rhombohedral K2Ni3SbO8 (R-3m); DFT-PBEsol; average volume per atom 12.6 Å³/atom
tetragonal Pb3ZrPtS7 (I4mm); DFT-PBEsol; average volume per atom 23.4 Å³/atom
TiMo2Ni9 (R3m), +1% uniaxial strain along [0001]; PET-OMat-S (machine-learned potential); average volume per atom 11.9 Å³/atom
rhombohedral InSbSeTe2 (R3m), +0.75% strain applied along the [1-100] axis; DFT (LDA); average volume per atom 28.4 Å³/atom